Simulation summary

We ran hybrid DFT (HSE06) on a nearest-neighbor F_{O}–Ga_{Hf} pair in ordered Hf0.5Zr0.5O2 [Pc] (polar orthorhombic phase, Hf and Zr in alternate (001) planes, charge -1, spin 1/2, on the O site with 2 Hf and 1 Zr at a mean 2.11 Å, about C1 symmetry, nucleus: F with 1 Hf at 2.07 Å and 1 Zr at 2.20 Å, part of the defect, 2.54 Å from the atom with the most spin) (remark: this charge is never the stable one; in a test radical the isotropic part was over 25% off the all-electron value) and found that its isotropic ¹⁹F hyperfine coupling constant is 301 MHz and its ¹⁹F axial hyperfine parameter (A∥ − a_iso)/2 is 29.0 MHz.
When a nearest-neighbor F_{O}–Mg_{Al} pair in corundum (aluminium oxide) (charge +1, spin 1/2, about C1 symmetry, nucleus: F with 2 Al at 1.88 to 2.06 Å and 1 Mg at 1.93 Å, part of the defect, 4.11 Å from the atom with the most spin) is calculated with hybrid DFT (HSE06) (remark: HSE06, which gave the structure, may spread the hole too far; in a test radical the isotropic part was over 25% off the all-electron value), the isotropic ¹⁹F hyperfine coupling constant is -0.40 MHz and the ¹⁹F axial hyperfine parameter (A∥ − a_iso)/2 is 0.88 MHz.
We ran hybrid DFT (HSE06) on a nearest-neighbor F_{O}–Hf_{Y} pair in bixbyite yttrium(III) oxide (charge -2, spin 1, on the Y site with 6 O at a mean 2.28 Å, about C1 symmetry, nucleus: F with 4 Y at 2.28 to 2.43 Å and 3 O at 2.56 to 2.61 Å, part of the defect, 4.16 Å from the atom with the most spin) (remark: in a test radical the isotropic part was over 25% off the all-electron value) and found that its isotropic ¹⁹F hyperfine coupling constant is 19.7 MHz and its ¹⁹F axial hyperfine parameter (A∥ − a_iso)/2 is 3.82 MHz.
When a nearest-neighbor As_{N}–F_{i} pair in hexagonal gallium(III) nitride (charge 0, spin 1/2, about Cs symmetry, nucleus: F with 3 Ga at 2.04 to 2.15 Å and 1 As at 2.15 Å, part of the defect, 2.15 Å from the atom with the most spin) is calculated with hybrid DFT (HSE06) (remark: this charge is never the stable one; in a test radical the isotropic part was over 25% off the all-electron value), the isotropic ¹⁹F hyperfine coupling constant is 523 MHz and the ¹⁹F axial hyperfine parameter (A∥ − a_iso)/2 is 236 MHz.